First-principles data

[MACE-MPA-0 (machine-learned potential)] Mg2Sn4S5Se in Pmm2 (remark: without LO-TO splitting): maximum zone-center phonon frequency (no LO-TO splitting) = 282 cm⁻¹
[mBEEF] CdTi4SnC2 in P-6m2: cell volume per atom = 14.7 Å³ per atom
[SevenNet-0 (machine-learned potential)] Mg2Co3As in R-3m: elastic constant C44 = 52.51 GPa, VRH Poisson's ratio = 0.335, polycrystalline longitudinal elastic wave velocity vl = 5.453 km/s, polycrystalline shear wave velocity = 2.718 km/s, Debye temperature from elastic constants = 379.5 K
[PET-OMAD-S (machine-learned potential)] SnGe8C in R3m: bulk modulus K = 67 GPa
[GGA-PBEsol] BaGeO3 in R-3, +0.5% biaxial strain in the (11-20) plane: E_strain = 0.332 meV atom⁻¹, average of the two in-plane principal stresses (tension taken as positive) = 0.752 GPa
[DSH] Ca2GeI6 in R-3m (remark: doubtful: the k-mesh, or the interpolation on it, may be too coarse): calculated energy band gap = 4.03 eV
[vdW-DF3-opt2] Sn2S2SeTe in P3m1, on the lattice of Ti2S2SeTe: calculated energy band gap = 0.00 eV
[PET-MAD-S 1.6+D3(BJ) (machine-learned potential)] K2S2O5 in P21/m, -0.75% biaxial strain in the (001) plane: E_strain = 0.404 meV atom⁻¹, average of the two in-plane principal stresses (tension taken as positive) = -0.513 GPa
[r²SCAN] SrTaN2 in R-3m (remark: without LO-TO splitting): maximum zone-center phonon frequency (no LO-TO splitting) = 596 cm⁻¹
[GGA-PBEsol] PbZnS2 in Pmn21 (remark: without LO-TO splitting): maximum zone-center phonon frequency (no LO-TO splitting) = 335 cm⁻¹
[r²SCAN] Cr2WNi9 in P-3m1: DOS within ~0.4 eV of EF = 0.886 states/eV per atom, spin polarization P close to the Fermi level = 53.87 %, maximum zone-centre phonon frequency ω_max of the modelled cell = 289.5 cm⁻¹, highest spin moment of any atom = 2.941 μ_B, enthalpy of mixing ΔH_mix from the Pm-3m end members CrNi3 and WNi3 = -62.84 meV atom⁻¹
[PET-MAD-S 1.6 (machine-learned potential)] InGaBP3 in Imm2 (remark: without LO-TO splitting): maximum zone-center phonon frequency (no LO-TO splitting) = 647 cm⁻¹
[GGA-PBEsol] La3LuO6 in P3m1, +3.6% uniaxial strain along [0001], other dimensions held: total (electronic + ionic) dielectric constant = 28.9
[r²SCAN] AuSn2Sb in R-3m: a = 4.198 angstrom, unit cell dimension c = 20.27 angstrom, calculated density = 8.953 g/cm^3, average distance from each atom to its closest neighbor = 2.909 angstrom, minimum distance from Au to its nearest neighbors = 2.861 angstrom, d_max from Au to its first coordination shell = 2.861 angstrom
[PET-OMAD-S (machine-learned potential)] LaRh2Si2N in I4/mmm, +1.5% biaxial strain in the (100) plane: wavenumber of the lowest-lying optical phonon at the Brillouin zone centre (negative if imaginary) = 84.44 cm⁻¹
[GGA-PBEsol] Fe3Co4Ge2 in P-3m1: wavenumber of the lowest-lying optical phonon at the Brillouin zone centre (negative if imaginary) = 121.0 cm⁻¹